| crystal | space group | theory | remark | energy of mixing from MgSe and CaSe in the Fm-3m structure [meV/atom] |
|---|---|---|---|---|
| cubic CaMg3Se4 | Pm-3m | DFT (LDA) | doubtful: it includes the strain energy of another functional's geometry | 45.65 |